Computed values

We ran HSE06 on cubic LaP (Fm-3m) (constrained to the AmP lattice) and found that its calculated VBM–CBM gap is 0.00 eV. We ran optPBE-vdW on triclinic C18H10F3NO6S4 (P-1) (pressure: 2 GPa) and found that its calculated VBM–CBM gap is 0.93 eV. We ran HSE06+D3 on monoclinic C6N12O16 (P2_1/c) (pressure: 2 GPa) and found that its calculated VBM–CBM gap is 4.07 eV. We ran HSE06+D3 on NaHSe (P4/nmm) (on the lattice of NaHS) (remark: doubtful: two programs disagree under rev-vdW-DF2) and found that its calculated VBM–CBM gap is 3.43 eV. When tetragonal Mn2Zn2N (P4/mmm) is calculated with PBEsol+SOC, the calculated VBM–CBM gap is 0.00 eV. When Zn4AlGaO7 (P63/mmc) (-1.5% biaxial strain in the (0001) plane) is calculated with TASK, the calculated VBM–CBM gap is 2.64 eV. When tetragonal CaMg2BN3 (I4/mmm) is calculated with vdW-DF2, the calculated VBM–CBM gap is 0.67 eV. When monoclinic Cu4Cd2Ge2SeSTe6 (Cm) ((001) in-plane biaxial strain of -1.5%) is calculated with N12 (remark: doubtful: so small a gap may close between the k-points), the calculated VBM–CBM gap is 0.05 eV. We ran HSE06 on trigonal CaInAlF6 (P312) and found that its calculated VBM–CBM gap is 5.08 eV. We ran HSE06 on monoclinic Ba3In2As2P2 (Cm) ((001) in-plane biaxial strain of +1.5%) and found that its calculated VBM–CBM gap is 0.83 eV. We ran MS-PBEl on cubic NbCo4Al (F-43m) and found that its calculated VBM–CBM gap is 0.00 eV. We ran PBEsol+SOC on monoclinic LaCO (C2/m) and found that its calculated VBM–CBM gap is 2.89 eV. When μ-Nb6Co7 (R-3m) (pressure: 20 GPa) is calculated with vdW-DF2, the calculated VBM–CBM gap is 0.00 eV. When SrCaTi4O10 (P1) is calculated with PBEsol, the calculated VBM–CBM gap is 2.90 eV. When AsSb3S3Te3 (Pm) is calculated with evGW0@r2SCAN, the calculated VBM–CBM gap is 0.38 eV. We ran r2SCAN+D3(BJ) on trigonal TiSnPtSe6 (P3m1) (+1% [1-100] uniaxial strain) and found that its calculated VBM–CBM gap is 0.00 eV. We ran HSE06 on hexagonal SrCuGe (P6_3/mmc) and found that its calculated VBM–CBM gap is 0.00 eV. When triclinic C9H6FeO8 (P-1) (pressure: 1.5 GPa) is calculated with HSE06+D3(BJ), the calculated VBM–CBM gap is 3.69 eV. We ran HSE06 on cubic Sc3GeN (Pm-3m) and found that its calculated VBM–CBM gap is 0.00 eV. When NbW7 (P4/mmm) (+3.6% uniaxial strain along [110], other dimensions held) is calculated with HSE06, the calculated VBM–CBM gap is 0.00 eV. We ran GW (G₀W₀@r2SCAN) on a sheet of Sn2SeTe (-1.2% biaxial strain in its plane) and found that its calculated VBM–CBM gap is 0.66 eV. We ran HSE06 on tetragonal ScPt5P (P4/mmm) and found that its calculated VBM–CBM gap is 0.00 eV. When cubic CaTiF6 (Fm-3m) ((001) in-plane biaxial strain of +1%) is calculated with r2SCANh, the calculated VBM–CBM gap is 6.48 eV. When Ba4Sn3Ge9 (Cm) (+0.8% uniaxial strain along [001]) is calculated with r2SCAN, the calculated VBM–CBM gap is 0.00 eV. When orthorhombic Cs4Ca4AsPSb2 (Ama2) is calculated with r2SCAN, the calculated VBM–CBM gap is 1.99 eV. When Zr2CrWTa4C8 (P-1) (+1.5% biaxial strain in the (001) plane) is calculated with r2SCAN, the calculated VBM–CBM gap is 0.00 eV. When orthorhombic K2PdBr3Cl (Amm2) is calculated with HSE06, the calculated VBM–CBM gap is 2.71 eV. When scheelite ZrGeO4 ((001) in-plane biaxial strain of -1%) is calculated with HSEsol, the calculated VBM–CBM gap is 5.78 eV. We ran evGW0@PBEsol on monoclinic PbF4 (C2/c) and found that its calculated VBM–CBM gap is 3.26 eV. When orthorhombic CoZrNi2Si4 (Pmm2) is calculated with OFR2, the calculated VBM–CBM gap is 0.00 eV. We ran PBEsol+DMFT on trigonal Cu3Pb3Se5Te (P3m1) (constrained to the Sn3Pb3Se5Te lattice) and found that its calculated VBM–CBM gap is 0.00 eV. We ran GW (G₀W₀@HSE06) on orthorhombic CuHg2AlTe4 (Pmn2_1) and found that its calculated VBM–CBM gap is 0.91 eV.